Calculations on the reaction [C5H7N2]* + Ru(tmm)(CO)3 → [C5H7N2]Ru(tmm)(CO)2* + CO (Ru(tmm)(CO)3 = tricarbonyl(trimethylenemethane)ruthenium) at a full inhibitor layer of 1,3-dimethylimidazol-2-ylidene (bound by IMe → C5H7N2* + ½ H2; 3.8 per nm²) on bare Ru(0001) (1.57 nm² cell, gas at 10 Pa) with transition-state theory on rev-vdW-DF2//r2SCAN+rVV10 (remark: not checked against measurements; from a constrained structure, not a true saddle; with estimated vibrations) yield a log10 of the rate constant of the reaction from the adsorbed state in s⁻¹ (250 °C) of -30.8. Calculations on the reaction [CHO2]* + MoO2Cl2 → Cl* + [CHO2]MoO2Cl at a full inhibitor layer of HCOOH (bound by HCOOH + OH* → CHO2* + H2O; 4.1 per nm²), less one molecule per cell, on non-crystalline SiO2 with 4.1 surface OH groups per square nanometer (1.45 nm² surface unit cell, gas-phase pressure of 10 Pa) with transition-state theory on HSE06-D3(BJ)//r2SCAN+rVV10 (remark: not checked against measurements; one patch of a glass that a learned potential made; the slab has a lower form; with estimated vibrations) yield a log10 of the rate constant of the reaction from the adsorbed state in s⁻¹ (400 °C) of -1.1. With transition-state theory on rev-vdW-DF2//r2SCAN+rVV10, we obtain for the reaction [C6H13S]* + MoCl5 → Cl* + [C6H13S]MoCl4 at a full inhibitor layer of hexanethiol (bound by HexSH → C6H13S* + ½ H2; 6.1 per nm²), less one molecule per cell, on clean W(110) (1.48 nm² surface unit cell, gas-phase pressure of 10 Pa) (remark: not checked against measurements; each molecule is taken to wait as the bound ion; from a constrained structure, not a true saddle; the adsorbed precursor is ionized, so this holds only at about one per cell; the reference layer relaxed to a lower form; the top may be a constrained point on the way into the layer; with estimated vibrations) a log10 of the rate constant of the reaction from the adsorbed state in s⁻¹ (400 °C) of 0.7. Calculations on the reaction [C5H7O2]* + Hf(OtBu)4 → OtBu* + [C5H7O2]Hf(OtBu)3* (Hf(OtBu)4 = tetrakis(tert-butoxo)hafnium) at a full inhibitor layer of acetylacetone (enol) (bound by Hacac + OH* → C5H7O2* + H2O; 3.3 per nm²), less one molecule per cell, on non-crystalline HfO2 with 6.7 surface OH groups per square nanometer (1.19 nm² surface unit cell, gas-phase pressure of 10 Pa) with transition-state theory on optB88-vdW//r2SCAN+rVV10 (remark: not checked against measurements; an unconfirmed saddle; crowded by its periodic images; one patch of a glass that a learned potential made; with estimated vibrations) yield a log10 of the rate constant of the reaction from the adsorbed state in s⁻¹ (250 °C) of -8.4. With transition-state theory on rev-vdW-DF2//r2SCAN+rVV10, we obtain for the reaction [C2H5O]* + Ru(tmm)(CO)3 → [C2H5O]Ru(tmm)(CO)2* + CO (Ru(tmm)(CO)3 = tricarbonyl(trimethylenemethane)ruthenium) at a full inhibitor layer of ethanol (bound by EtOH → C2H5O* + ½ H2; 5.9 per nm²) on clean Mo(110) (1.54 nm² surface unit cell, gas-phase pressure of 10 Pa) (remark: not checked against measurements; from a constrained structure, not a true saddle; with estimated vibrations) a log10 of the rate constant of the reaction from the adsorbed state in s⁻¹ (250 °C) of -17.4. With transition-state theory on optB88-vdW//r2SCAN+rVV10, we obtain for the reaction C2H5* + H2 → C2H6 + H* at a full inhibitor layer of iodoethane (bound by EtI + H* → C2H5* + HI; 4.5 per nm²) on non-crystalline Al2O3 with 7.2 surface OH groups per square nanometer (1.11 nm² surface unit cell, gas-phase pressure of 10 Pa) (remark: r2SCAN+rVV10 missed its lab check on layers' densities and losses; one patch of a glass that a learned potential made; the slab has a lower form; with estimated vibrations) a log10 of the rate constant of the reaction from the adsorbed state in s⁻¹ (250 °C) of -24.0. Calculations on the reaction SiMe3(NMe2) → SiMe3* + NMe2* (with further changes of bonds; SiMe3(NMe2) = (dimethylamino)trimethylsilane) on hydroxylated (0001) face of hexagonal La2O3 at an areal OH density of 10.0 nm⁻² (1.20 nm² surface unit cell, gas-phase pressure of 10 Pa) with transition-state theory on rev-vdW-DF2//r2SCAN+rVV10 (remark: this method missed its lab check on sticking probabilities; the slab has a lower form; the surface has many forms, and lower ones may exist; with estimated vibrations) yield a log10 of the rate constant of the reaction from the adsorbed state in s⁻¹ (250 °C) of -0.1. With transition-state theory on optB88-vdW//r2SCAN+rVV10, we obtain for the reaction N-H* + Ru(dmbd)(CO)3 → N-Ru(CO)3(dmbd·H)* (Ru(dmbd)(CO)3 = tricarbonyl(2,3-dimethylbutadiene)ruthenium) on amorphous Si3N4 with 4.3 NH2 and 4.3 NH per nm² (1.16 nm² cell, gas at 10 Pa) (remark: r2SCAN+rVV10 missed its lab check on sticking probabilities; a lower path may exist; its edge-sharing tetrahedra may be unusually reactive; one patch of a glass that a learned potential made; the slab has a lower form; with estimated vibrations) a log10 of the rate constant of the reaction from the adsorbed state in s⁻¹ (250 °C) of -3.9. Calculations on the reaction [C4H12NSi]* + Ru(tmm)(CO)3 → [C4H12NSi]Ru(tmm)(CO)2* + CO (Ru(tmm)(CO)3 = tricarbonyl(trimethylenemethane)ruthenium) at a full inhibitor layer of bis(dimethylamino)dimethylsilane (bound by SiMe2(NMe2)2 + H* → SiC4H12N* + C2H7N; 2.0 per nm²) on non-crystalline TiO2 with 4.1 surface OH groups per square nanometer (1.46 nm² surface unit cell, gas-phase pressure of 10 Pa) with transition-state theory on optB88-vdW//r2SCAN+rVV10 (remark: not checked against measurements; an unconfirmed saddle; one patch of a glass that a learned potential made; with estimated vibrations) yield a log10 of the rate constant of the reaction from the adsorbed state in s⁻¹ (250 °C) of -4.9. With transition-state theory on rev-vdW-DF2//r2SCAN+rVV10, we obtain for the reaction [C5H7O2]* + Ru(C6H6)(chd) → [C5H7O2]Ru(C6H6)* + chd (Ru(C6H6)(chd) = (benzene)(1,3-cyclohexadiene)ruthenium) at a full inhibitor layer of acetylacetone (enol) (bound by Hacac → C5H7O2* + ½ H2; 3.4 per nm²), less one molecule per cell, on bare TiN(100) (1.78 nm² cell, gas at 10 Pa) (remark: not checked against measurements; a higher saddle may lie on the way; from a constrained structure, not a true saddle; its electronic state is in doubt; with estimated vibrations) a log10 of the rate constant of the reaction from the adsorbed state in s⁻¹ (250 °C) of -17.6. Calculations on the reaction Ru(tmm)(CO)3 → Ru(tmm)(CO)2* + CO (Ru(tmm)(CO)3 = tricarbonyl(trimethylenemethane)ruthenium) at a full inhibitor layer of trimethoxy(propyl)silane (bound by Si(nPr)(OMe)3 + H* → SiC5H13O2* + CH4O; 2.3 per nm²) on hydroxylated ZrO2(-111) in the monoclinic phase, with 4.5 bridging OH/nm² (1.33 nm² surface unit cell, gas-phase pressure of 10 Pa) with transition-state theory on optB88-vdW//r2SCAN+rVV10 (remark: not checked against measurements; from a constrained structure, not a true saddle; with estimated vibrations) yield a log10 of the rate constant of the reaction from the adsorbed state in s⁻¹ (250 °C) of -39.8.